DFT results

## CuTaSn (P6₃/mmc)
PBEsol results
bulk modulus: 162 GPa

## Ti₂Fe₃P₂ (R3m)
PBEsol results
bulk modulus: 233 GPa

## MgTaIrZn (F4̄3m)
HSE06 results
bulk modulus: 179 GPa

## Ti₂Mo₂Pt (I4/mmm)
PET-OMat-S (machine-learned potential) results
bulk modulus: 193 GPa